Calculated properties

With r2SCAN meta-GGA, we obtain for trigonal niobium subcarbide (Nb2C) (space group P-3m1) (remark: doubtful) a Fermi velocity averaged over the Fermi surface of 3.243 10⁵ m/s.

With DFT (PBEsol), we obtain for tetragonal ScCrFe2C (space group P4/mmm) an a of 3.805 Å, a unit cell dimension c of 3.885 Å and a mean bond length between the Cr site and its 2 nearest neighbours of 1.943 Å.